First-principles data

Ru diffusion within the Σ5 symmetric tilt grain boundary with (210) boundary plane and [001] tilt axis in fcc Rh | r2SCAN meta-GGA (remark: this method missed its lab check; not relaxed in its magnetic state) | migration barrier of the pair of substitutional Ru and a vacancy on Rh sites (along [001]): 1.24 eV